single Ir adatom on monolayer WSe$_2$
functional: r2SCAN+rVV10
nearest Se neighbor distance at the minimum-energy binding site: 2.34 Å
height h at the preferred adsorption site, above the top atom of the clean surface: 1.13 Å
q$_{Bader}$ at the most stable adsorption site: -0.11 e
size of the adatom's Hirshfeld spin moment at its lowest-energy binding site: 0.62 μ_B